Simulation summary

- boundary diffusion of Mg in fcc Cu along the Σ11 (113)[1-10] symmetric tilt boundary: r2SCAN (remark: this method missed its lab check) excess energy of Mg on a substitutional site over the most favorable Mg configuration there 0.00 eV, energy of the Mg–vacancy complex on Cu sites above the most stable Mg configuration there 0.44 eV